First-principles data

- Al(CH3)2 adsorbed on Al/Co-terminated CoAl(110) precovered with 3.3 CH2CHCH2 per nm², 0.91 nm² cell: RPBE//rev-vdW-DF2 (remark: the same calculation in rev-vdW-DF2 missed its lab check on clean surfaces; an adsorbed state may be short-lived) shift in adsorption energy vs. the clean surface (positive if weaker) 0.42 eV
- (101)-oriented alpha-cristobalite SiO₂ with 4.9 Q3 Si-OH surface sites per nm², loss peak (mostly the Si-O stretch of O bonded to Hf and Si) in the infrared difference spectrum (after less before, reacting groups only, field normal to the surface, 20 cm-1 line width) of the step O-HfCl3* + H → O-HfCl2* + HCl (earlier: HfCl4 binds at O-H and loses Cl as HCl), lateral cell size 1.6 nm²: r2SCAN+rVV10 (remark: not checked against measurements; the product may have lower forms) IR band strength lost per cell, taken as that of one line with the same peak amplitude 240 km/mol